Computed values

[GFN1-xTB (tight binding)] Ge9Si in R3m, rhombohedral, neutral point defect H_i, 40 atoms per supercell: calculated energy of the lowest unoccupied state relative to the highest occupied state = 0.000 eV
[PBE+D3] cubic K2SiF6 in Fm-3m, neutral K vacancy, 36-atom cell: net spin magnetization integrated over the cell = 0.999 Bohr magnetons, largest local magnetic moment (spin contribution) = 0.049 Bohr magnetons